{"compound": "MnFeAs", "space_group": "F-43m", "method": "PBEsol", "magnetic moment [μB/atom]": 0.67}
{"compound": "MgCd2Se2Te", "space_group": "P3m1", "system": "(11-20) surface, 4.4 Å film", "method": "HSE06", "surface formation energy [J/m²]": 0.25}
{"compound": "BaCaZnAs₂", "space_group": "Cmc2₁", "system": "(1 1 0)-oriented surface, 12.5 Å film", "method": "PBEsol", "electron affinity (EA) [eV]": 2.01}
{"compound": "AuAg₄In", "space_group": "Cmmm", "system": "(0 1 0)-oriented surface, 12.5 Å film", "method": "PBEsol", "remark": "doubtful", "density of states within about 0.2 eV of the Fermi energy [states/eV per atom]": 0.251}
{"compound": "NaCaCrH₆", "space_group": "F4̄3m", "method": "LDA", "maximum atom-resolved spin moment [μ_B]": 2.724}
{"compound": "CrMnSb2O8", "space_group": "Cmmm", "system": "neutral Cr-on-Sb antisite, 24-atom cell", "method": "TM", "remark": "not the ground state", "net spin magnetisation per cell [μ_B]": 15, "maximum atom-resolved spin moment [μ_B]": 3.129}
{"compound": "Sr2FePbO6", "space_group": "P21/c", "system": "neutral Fe-on-Pb antisite, 40-atom cell", "method": "LDA", "remark": "not the ground state", "density of states within about 0.4 eV of the Fermi energy [states/eV per atom]": 0.229, "spin polarization near the Fermi level [%]": -25.06, "net spin magnetisation per cell [μ_B]": 18.79, "maximum atom-resolved spin moment [μ_B]": 3.007}
{"compound": "HfNbMn₂", "space_group": "Fm3̄m", "method": "PBEsol", "magnetic moment [μB/atom]": 0.10}
{"compound": "rock-salt NpTe", "system": "(1 1 0)-oriented surface, 4.3 Å film", "method": "r2SCAN", "magnetic moment [μB/atom]": 2.50}
{"compound": "Fe3PtNi4", "space_group": "R-3m", "system": "neutral Fe-on-Pt antisite, 32-atom cell, from the pure elements", "method": "SevenNet-0 (machine-learned potential)", "formation energy E_f [eV]": -0.31}
{"compound": "YURh₄B₄C₂", "space_group": "Cmmm", "method": "PBEsol", "density ρ [g/cm^3]": 9.341, "mean nearest-neighbour (NN) spacing [Å]": 1.908, "lattice constant a [Å]": 5.293, "cell length b [Å]": 10.22, "lattice parameter c [Å]": 5.294, "average distance from U to its 4 nearest neighbors [Å]": 2.647}
{"compound": "HfZrSe₄", "space_group": "P2/m", "method": "PET-MAD-S 1.6+D3(BJ) (machine-learned potential)", "atomic volume [A^3/atom]": 25.6}
{"compound": "V₅Mo₃", "space_group": "P4/mmm", "system": "(1 1 0)-oriented surface, 8.5 Å film", "method": "HSE06", "density of states within about 0.2 eV of the Fermi energy [states/eV per atom]": 0.691}
{"compound": "Ir₃Pt", "space_group": "I4/mmm", "system": "neutral interstitial carbon, 32-atom cell", "method": "PBEsol", "density of states within about 0.4 eV of the Fermi energy [states/eV per atom]": 1.064}
{"compound": "BaAuIn3", "space_group": "Fmm2", "method": "PET-OMAD-S (machine-learned potential)", "atomic volume [A^3/atom]": 27.0}
{"compound": "BaAs₃", "space_group": "P2₁/c", "system": "(0 1 0)-oriented surface, 3.9 Å film", "method": "r2SCAN", "E_vac − EF [eV]": 3.91}
{"compound": "Sr2CdO3", "space_group": "Immm", "system": "neutral Sr vacancy, 30-atom cell", "method": "HSE06", "calculated largest spacing between adjacent energy levels near the Fermi level [eV]": 2.445, "calculated HOMO-LUMO gap [eV]": 0.357, "net spin magnetisation per cell [μ_B]": 2, "maximum atom-resolved spin moment [μ_B]": 0.381}
{"compound": "PdCu₄", "space_group": "I4/m", "method": "EAM (force field)", "bulk modulus K [GPa]": 124}
{"compound": "TaRu₃", "space_group": "P6₃/mmc", "system": "neutral tantalum-on-ruthenium antisite, 24-atom cell", "method": "HISS", "density of states within about 0.4 eV of the Fermi energy [states/eV per atom]": 0.667}
{"compound": "TaS₂", "space_group": "R3̄m", "system": "scandium-on-tantalum substitution, 14.3% Sc", "method": "HSEsol", "remark": "doubtful: the cells may differ in a second way, such as a distortion that only some of them made, so their differences needn't come from the stated change", "density of states within about 0.4 eV of the Fermi energy [states/eV per atom]": 0.245}
{"compound": "CaY₂O₂", "space_group": "I4/mmm", "system": "(1 0 0)-oriented surface, 7.8 Å film", "method": "r2SCAN", "E_vac − EF [eV]": 2.73}
{"compound": "ZrNi₂Si₂", "space_group": "I4/mmm", "system": "lithium-on-nickel substitution, 1 in 10", "method": "r2SCAN", "density of states within about 0.4 eV of the Fermi energy [states/eV per atom]": 0.502}
{"compound": "Ta₂NbNi₃Al₆", "space_group": "Cm", "system": "neutral niobium-on-aluminum antisite (site 3 of 6), 36-atom cell", "method": "r2SCAN", "maximum host-atom displacement [Å]": 0.172}
{"compound": "Ta₂W₂Se₇Te", "space_group": "Pm", "system": "neutral selenium interstitial, 24-atom cell, from the pure elements", "method": "PET-OMAD-S (machine-learned potential)", "remark": "doubtful: it includes the strain energy of another functional's geometry", "formation energy E_f [eV]": 2.44}
{"compound": "Pt₄Sn", "space_group": "Imma", "method": "rMS-RPBEl", "remark": "doubtful: it includes the strain energy of another functional's geometry", "enthalpy of formation [eV atom⁻¹]": -0.23}
{"compound": "Ni₃AgCu₂Al₈", "space_group": "Pm", "method": "LDA", "density of states within about 0.4 eV of the Fermi energy [states/eV per atom]": 0.393}
{"compound": "LiAlSi2O6", "space_group": "C2/c", "system": "(001) surface, 9.8 Å film", "method": "r2SCAN+D3(BJ)", "calculated band-gap energy [eV]": 3.95}
{"compound": "MgLaCuZn", "space_group": "F4̄3m", "system": "(1 1 0)-oriented surface, 7.3 Å film", "method": "PET-MAD-S 1.6 (machine-learned potential)", "surface formation energy [J/m²]": 0.92}
{"compound": "TiSi₂C₃", "space_group": "Imm2", "system": "(1 0 0)-oriented surface, 9.4 Å film", "method": "PBEsol", "electron affinity (EA) [eV]": 3.91}
{"compound": "Pt₈Te", "space_group": "I4/mmm", "system": "(0 0 1)-oriented surface, 4.0 Å film", "method": "r2SCAN", "calculated band-gap energy [eV]": 0.00}
{"compound": "MoPt2-type WPt₂", "system": "calcium-on-platinum substitution, 5.56% Ca", "method": "r2SCAN", "density of states within about 0.4 eV of the Fermi energy [states/eV per atom]": 0.561}
{"compound": "Fe₃Pt₅CoNi", "space_group": "Pm", "method": "MACE-MPA-0 (machine-learned potential)", "Voigt–Reuss–Hill shear modulus [GPa]": 90.68, "Young's modulus (Voigt–Reuss–Hill average) [GPa]": 238.1, "maximum zone-centre vibrational frequency of the computational cell [cm⁻¹]": 205.4, "E_mix (ref. Fe₃Pt₅Ni₂ and Fe₃Pt₅Co₂, both P2/m) [meV atom⁻¹]": 0.774, "Poisson's ratio (Voigt–Reuss–Hill average)": 0.313, "aggregate compressional wave velocity VP [km/s]": 4.697}